Computed values

crystal & symmetry & functional & result \\
\hline
YHf$_2$Rh$_3$ & P4/mmm, No. 123 & DFT-r2SCAN & nearest-neighbour bond length d(Hf–Rh) 2.72 Å; nearest-neighbour bond length d(Y–Rh) 3.10 Å \\
K$_2$MoBrCl$_6$ & P1, No. 1 & r2SCAN+U+rVV10 shifted to the HSE06 gap & calculated E$_{onset}$ − E$_g$ 0.09 eV; direct absorption edge (α = 10 μm⁻¹) 2.30 eV; direct optical absorption coefficient α at λ = 589 nm 7.3 per μm; ideal solar cell efficiency for a 0.5 μm thick absorber with direct absorption only 30.3 % \\